Computed values

GGA-PBEsol predicts that P diffusion along the Σ9 (221)[1-10] STGB in fcc Cu (remark: the same calculation in r2SCAN missed its lab check) has an activation energy including any defect formation (along [1-10]) of 0.94 eV, an activation energy including any defect formation (along [11-4]) of 1.38 eV, an activation energy in the easiest direction minus the bulk's of -0.70 eV and an activation energy in the easiest direction minus the bulk's, plus the segregation energy of -1.27 eV.
r2SCAN meta-GGA gives Rh self-diffusion along the Σ3 (112)[1-10] symmetric tilt grain boundary in fcc Rh (remark: this method missed its lab check) an activation energy including any defect formation (along [1-10]) of 2.46 eV, an activation energy including any defect formation (along [11-1]) of 2.25 eV and an activation energy in the easiest direction minus the bulk's of -1.45 eV.
RPBE predicts that Al lattice self-diffusion (remark: the same calculation in r2SCAN missed its lab check) has an activation energy including any defect formation of 1.24 eV.